[DFT-r2SCAN] S impurity in Ag at T = 750 K: grain boundary segregation free energy = -0.474 eV, E_seg,min = -0.754 eV, solute relaxation volume = 1.37 Å^3
[HSE06 + spin-orbit coupling] Cd0.9375Mg0.0625S/Hg0.375Zn0.125Mg0.5S on Hg0.625Mg0.375S(001): conduction band lineup (Hg0.375Zn0.125Mg0.5S measured from Cd0.9375Mg0.0625S) = 0.0970 eV, valence band lineup (Cd0.9375Mg0.0625S measured from Hg0.375Zn0.125Mg0.5S) = -0.0648 eV, calculated bandgap of Cd0.9375Mg0.0625S = 2.22 eV, calculated bandgap of Hg0.375Zn0.125Mg0.5S = 2.25 eV
[DFT-r2SCAN] Pd on amorphous ZrO2 (remark: a learned potential made the glass): separated-electrode WF = 4.93 eV, unrelaxed W_sep = 1.20 J/m²
[r2SCAN+rVV10] bcc Na(110) deposited on hexagonal Sm(0001): work of separation (WoS) = 1.01 J/m², minimum distance across the interface d_min = 3.43 Å, V_CPD = -0.454 eV
[DFT-r2SCAN] Mo2NiP (C2/m): density = 8.97 g/cc, formation energy ΔE_cp relative to the most competing phases = 19 meV atom⁻¹, cohesion energy = 5.24 eV/atom, DOS at the Fermi level = 0.61 per eV per atom
[DFT-r2SCAN] LaTa on a-HfO2 (remark: a learned potential made the glass): separated-electrode WF = 2.76 eV, unrelaxed W_sep = 2.96 J/m²
[r2SCAN+rVV10 with HSE06 band edges] cubic Rb2Se(110)/cubic SrTiO3(110): valence band lineup (Rb2Se measured from SrTiO3) = 1.51 eV, conduction band lineup (Rb2Se measured from SrTiO3) = 0.806 eV
[r2SCAN+rVV10] Pnma Ni2Si(001) on P63/mmc Ti2AlC(0001): work of separation (WoS) = 4.52 J/m², minimum distance across the interface d_min = 2.28 Å, V_CPD = -0.174 eV
[r2SCAN+rVV10] rhombohedral NaRhO2(0001) deposited on rhombohedral MoS2(0001): work of separation (WoS) = 0.693 J/m², minimum distance across the interface d_min = 2.95 Å, interface dipole potential = -2.94 eV
[DFT-r2SCAN] Mn3N (P6322): magnetization M = 0.00 μ_B/atom
[r2SCAN+rVV10] bcc Ta(100) deposited on orthorhombic BaGeO3(001) (remark: this method failed a lab check: work of separation): work of separation (WoS) = 1.10 J/m²
[r2SCAN+rVV10] pyrite-type RuSe2(100) deposited on tetragonal GeO2(110): work of separation (WoS) = 1.13 J/m², minimum distance across the interface d_min = 2.44 Å, interface dipole potential = -1.73 eV
[r2SCAN+rVV10] P63/mmc Co(0001) on R-3m YOF(0001): minimum distance across the interface d_min = 2.31 Å, interface dipole potential = 1.06 eV
[r2SCAN+rVV10 with HSE06 band edges] zinc-blende AlSb(110) contacted by tetragonal V3B2(100) (remark: this method failed a lab check: a barrier's change between two metals on one substrate): n-SBH = 1.27 eV, p-SBH = 0.280 eV
[r2SCAN+rVV10 with HSE06 band edges] tetragonal BaMoO4(101)/rhombohedral GeSb2Te4(0001): valence band lineup (BaMoO4 measured from GeSb2Te4) = -2.55 eV, conduction band lineup (BaMoO4 measured from GeSb2Te4) = 2.75 eV
[r2SCAN0] orthorhombic perovskite ScAlO3: enthalpy of formation = -3.66 eV/atom
[r2SCAN+rVV10] monoclinic Cu2SiS3(010) deposited on cubic InAs(110): work of separation (WoS) = 0.564 J/m², minimum distance across the interface d_min = 2.35 Å, interface dipole potential = 0.570 eV
[r2SCAN+rVV10 with HSE06 band edges] cubic AgBr(100)/hexagonal LiO(10-12): valence band lineup (AgBr measured from LiO) = 0.549 eV, conduction band lineup (AgBr measured from LiO) = -1.87 eV
[r2SCAN+rVV10 with HSE06 band edges] tetragonal MgSiAs2(100) contacted by MAX-phase Ti2GaN(0001) (remark: this method failed a lab check: a barrier's change between two metals on one substrate): n-SBH = 0.823 eV, p-SBH = 0.933 eV
[DFT-r2SCAN] TaGe2 (P6222): G = 117 GPa, E-modulus = 284 GPa
[r2SCAN+rVV10] CsCl-type ThTe(110) deposited on hexagonal CuScO2(11-20): minimum distance across the interface d_min = 2.46 Å, interface dipole potential = 0.769 eV
[r2SCAN+rVV10] cubic TiN(100) deposited on rhombohedral Bi2GeTe4(0001): minimum distance across the interface d_min = 3.07 Å, interface dipole potential = -1.30 eV
[HSE06 + spin-orbit coupling] CdS0.8125Se0.1875/Zn0.875Mg0.125Se on InP(001): conduction band lineup (Zn0.875Mg0.125Se measured from CdS0.8125Se0.1875) = 0.680 eV, valence band lineup (CdS0.8125Se0.1875 measured from Zn0.875Mg0.125Se) = -0.418 eV, calculated bandgap of CdS0.8125Se0.1875 = 1.90 eV, calculated bandgap of Zn0.875Mg0.125Se = 2.17 eV
[r2SCAN+rVV10] trigonal PtSe2(0001) deposited on monoclinic Nb2O5(100), fit 2 (remark: this method failed a lab check: work of separation): work of separation (WoS) = 0.325 J/m²